{"compound": "W(110) (clean surface)", "system": "C atom (in C11H10Co2O5; bonded to O and Co, and to 4 W of the surface) of the adsorbed product of the step CCTBA → CO* + C11H10Co2O5* (CCTBA dissociates at its Co-C bond), coverage 0.88 per nm²", "method": "r2SCAN ΔSCF on r2SCAN+rVV10 geometries", "remark": "not checked against measurements; the product may have lower forms", "core-level C 1s binding-energy shift (relative to C bonded to O and Co in gaseous CCTBA, a mean over 6 such atoms, after adding the adsorbate-free surface's work function) [eV]": -3.83, "initial-state part of the C 1s shift (relative to C bonded to O and Co in gaseous CCTBA, a mean over 6 such atoms, after adding the adsorbate-free surface's work function) [eV]": -0.41, "final-state (screening) part of the C 1s shift (relative to C bonded to O and Co in gaseous CCTBA, a mean over 6 such atoms, after adding the adsorbate-free surface's work function) [eV]": -3.42}
{"compound": "bare Pt(111)", "system": "C atom (in CH3Al; bonded to 3 H and Al) of reacted AlMe3 (split into CH3Al (on Pt) and 2 × CH3 (on Pt)), coverage 0.94 per nm²", "method": "r2SCAN ΔSCF on r2SCAN+rVV10 geometries", "remark": "not checked against measurements; other products may be lower", "C 1s CLS (reference: C bonded to 3 H and Al in TMAl gas, WF of the adsorbate-free surface added) [eV]": -0.42, "initial-state part of the C 1s shift (relative to C bonded to 3 H and Al in gaseous AlMe3, after adding the adsorbate-free surface's work function) [eV]": 1.57, "final-state (screening) part of the C 1s shift (relative to C bonded to 3 H and Al in gaseous AlMe3, after adding the adsorbate-free surface's work function) [eV]": -1.99}